Calculated properties

formula & symmetry & system & functional & remark & result \\
\hline
pyrite-type CdS2(100) slab & - & - & r²SCAN & on (100), next to S & r2SCAN activation energy for dissociation of adsorbed H2 1.22 eV; r2SCAN activation energy for H2 dissociation from the gas phase 1.151 eV; ETS for H2 dissociation in r2SCAN 1.15 eV \\
Co3InN(100) slab & Pm-3m & - & r²SCAN & on the Co2N side of (100), next to Co & r2SCAN activation energy for dissociation of adsorbed H2 0.43 eV; r2SCAN activation energy for H2 dissociation from the gas phase 0.35 eV; final-state energy for H2 dissociation onto adjacent sites (r2SCAN) 0.21 eV; ETS for H2 dissociation in r2SCAN 0.35 eV \\
HfTaGe & Pnma & (210) surface & r²SCAN & on (210), next to Ta & r2SCAN activation energy for dissociation of adsorbed H2 0.02 eV; ETS for H2 dissociation in r2SCAN -0.64 eV \\
Hf4C3N(01-18) slab & R-3m & - & r²SCAN & on (01−18), next to C and Hf & r2SCAN activation energy for dissociation of adsorbed H2 0.49 eV; r2SCAN activation energy for H2 dissociation from the gas phase 0.32 eV; final-state energy for H2 dissociation onto adjacent sites (r2SCAN) -0.10 eV; ETS for H2 dissociation in r2SCAN 0.32 eV \\
Ba3Cd2Sn3(010) slab & Cmcm & - & r²SCAN & on (010), next to Ba and Sn & r2SCAN activation energy for dissociation of adsorbed H2 0.53 eV; r2SCAN activation energy for H2 dissociation from the gas phase 0.453 eV; final-state energy for H2 dissociation onto adjacent sites (r2SCAN) 0.22 eV; ETS for H2 dissociation in r2SCAN 0.45 eV \\
ScZr3Co2(111) slab & Fd-3m & - & r²SCAN & on the Zr3Co side of (111), nearest to Zr & r2SCAN activation energy for dissociation of adsorbed H2 0.00 eV; ETS for H2 dissociation in r2SCAN -0.30 eV \\
Pd2CuH2(103) slab & I4/mmm & - & r²SCAN & on the second side of (103), nearest to Pd & r2SCAN activation energy for dissociation of adsorbed H2 0.16 eV \\
UMoSi(112) slab & Pnma & - & r²SCAN & on (112), next to Mo and U & r2SCAN activation energy for dissociation of adsorbed H2 0.01 eV; final-state energy for H2 dissociation onto adjacent sites (r2SCAN) -1.25 eV; ETS for H2 dissociation in r2SCAN -0.66 eV \\